orthorhombic Fr₂CdSe₂ (space group Ibam, orthorhombic), Ga-for-Cd substitution (GaCd), substituted fraction x = 1/6 | r2SCAN50 (remark: doubtful: the cell isn't fully relaxed) | theoretical maximum bandgap in the neighbourhood of the Fermi energy 2.395 eV | total magnetic moment per cell 1 μB | largest single-site spin moment (m_max) 0.240 μB
MgTaNi2 (space group P4/mmm), (110) surface, 6.5 Å film | HSE06 | theoretical band-gap energy 0.00 eV
LuSc3Nb4Si4 (space group I4mm) | HSE06 (remark: doubtful: it includes the strain energy of another functional's geometry) | E_f -0.73 eV/atom
IrPtGe₄, thin film exposing the (110) face, ~8 Å thick, outermost Ir replaced by Ru | optB88-vdW | theoretical band-gap energy 0.00 eV
cubic Sr₂TiRuO₆ (space group Fm3̄m, cubic) | AM05 | theoretical band-gap energy 0.00 eV
Rh4Cu2Ag3 (space group Immm) | PBEsol | reflectivity at 589 nm 68.72 % | n at 589 nm 2.682 | extinction coefficient κ (λ = 589 nm) 4.554 | n at 193 nm 0.963 | extinction coefficient κ (λ = 193 nm) 1.640
monoclinic Mg₂Zn₄S₅N (space group Cm, monoclinic), dopants close together | BEEF-vdW | theoretical maximum bandgap in the neighbourhood of the Fermi energy 2.148 eV | theoretical energy separation between the highest filled and lowest empty states 0.000 eV
cubic elemental chromium (space group Im3̄m, cubic), Y substitutional (YCr), substituted fraction x = 1/32 | HSE06 | substitution energy E_sub 4.44 eV
LiRhS2 (space group P-3m1), (10-10) surface, 9.3 Å film | SCAN | electron affinity (EA) 5.31 eV
MgScZnIn (space group F-43m), (110) surface, 16.8 Å film | r²SCAN | surface energy σ 0.92 J/m²
monoclinic CdSn₅O₆ (space group Pm, monoclinic), two-dimensional crystal, 1-layer | PBEsol+D3(BJ) (remark: doubtful) | electron affinity (EA) 3.21 eV
Ti2Rh (space group Cmcm), (001) surface, 6.5 Å film | PBEsol | D(E) averaged from about 0.2 eV below to about 0.2 eV above E_F 1.319 states/eV per atom
LaIrZn (space group Pnma), neutral La-on-Ir antisite, 24-atom cell, from the pure elements | PBEsol | defect formation enthalpy ΔH_f 2.81 eV
tetragonal Nb₄N₅ (space group I4/m, tetragonal), C-for-N substitution (CN) (5-fold site), substituted fraction x = 1/20 | WC | D(E) averaged from about 0.4 eV below to about 0.4 eV above E_F 0.239 states/eV per atom
orthorhombic WSSe (space group Pnma, orthorhombic), neutral S vacancy defect (VS), 24-atom supercell, elemental reference states | rVV10 | defect formation enthalpy ΔH_f 3.39 eV
(110) cubic TiFeIrGa surface (space group F4̄3m, cubic), 4.2 Å thin film | r²SCAN (remark: doubtful) | D(E) averaged from about 0.2 eV below to about 0.2 eV above E_F 0.678 states/eV per atom | spin polarisation near the Fermi level -60.79 % | largest single-site spin moment (m_max) 2.692 μB